Crystal  Space group  Method  Remark  Computed bandgap [eV]
monoclinic Nd$_5$Cu$_5$O$_{13}$  P2/m  r2SCAN meta-GGA  4f levels left out  0.00
monoclinic Ca$_2$TeO$_5$  P2$_1$/c  HSE06 hybrid DFT  -  4.53
MnInMoF6  P-31c  HSE06 hybrid DFT  -  3.88
Ru2AlAs  P4/mmm  r2SCAN meta-GGA  -  0.00